r²SCAN+U gives Ca2LaMoO6 (P21/c) an elastic constant (C11) of 209 GPa, an elastic constant (C12) of 112 GPa, an elastic constant (C13) of 88.1 GPa, an elastic constant (C22) of 244 GPa, an elastic constant (C23) of 81.9 GPa and an elastic constant (C33) of 196 GPa.
r²SCAN+rVV10 predicts that Ag2HgS2Se2Sn (C2, No. 5) has an elastic constant (C44) of 17.3 GPa, an elastic constant (C55) of 11.2 GPa, an elastic constant (C66) of 18.5 GPa, an elastic constant (C15) of -4.3 GPa, an elastic constant (C25) of -0.7 GPa and an elastic constant (C35) of 5.4 GPa.
DFT (r2SCAN) predicts that AlAuMg (Pnma, No. 62) has an elastic constant (C44) of 56.3 GPa, an elastic constant (C55) of 23.4 GPa and an elastic constant (C66) of 42.9 GPa.
r²SCAN+U+rVV10 gives Cl6LiW (P1, No. 1) an elastic constant (C11) of 24.6 GPa, an elastic constant (C12) of 10.0 GPa, an elastic constant (C13) of 9.6 GPa, an elastic constant (C22) of 25.7 GPa, an elastic constant (C23) of 9.6 GPa and an elastic constant (C33) of 26.1 GPa.